Computed values

Task: estimate the result of a mean-field microkinetic model on RPBE//rev-vdW-DF2 (worse than guessing on published processes) for Co thermal ALD process Co(CH2CHCH2)(CO)3/O2/CH3OH on Co(0001) (doses: 10 Pa for 2 s then 100 Pa for 10 s then 100 Pa for 10 s, with 5 s purges) (remark: this model missed its lab check; the model has no sink for the precursor's carbon, so any that stays limits growth; saturation is unsure, as dense layers rebuild the surface; self-limited growth).
Answer: net areal density of Co atoms added per cycle at 200 °C 1.4 atoms/nm², net areal density of Co atoms added per cycle at 300 °C 1.9 atoms/nm² and net areal density of Co atoms added per cycle at 400 °C 2.0 atoms/nm²

Task: estimate the result of a mean-field microkinetic model on rev-vdW-DF2 (worse than guessing on published processes) for thermal ALD of CoSi2 on Co/Si-terminated CoSi2(110) from Co(iPr-amd)2, then SiH4, then H2 (doses: 10 Pa for 2 s then 100 Pa for 10 s then 100 Pa for 10 s, with 5 s purges, iPr-amd: N,N'-diisopropylacetamidinate) (remark: this model missed its lab check; the precursor already loosens a ligand as it lands; the model has no sink for the precursor's carbon, so any that stays limits growth; no growth of CoSi2, with solid Si3N4 favoured; that may be false, as this functional puts deposition too far uphill; not yet steady).
Answer: net areal density of Co atoms added per cycle at 100 °C 0.00 atoms/nm² and net areal density of Si atoms added per cycle at 100 °C 0.00 atoms/nm²